crystal	space group	case	theory	remark	result
ScHf₆N₈	No. 225	neutral scandium on the hafnium site, 30-atom supercell, elemental reference states	HSE06	doubtful: it includes the strain energy of another functional's geometry	defect formation energy -0.3 eV
CaGeP₂O₈	No. 15	silicon replacing germanium, 1 out of 4	PBEsol	-	substitution energy -3.1 eV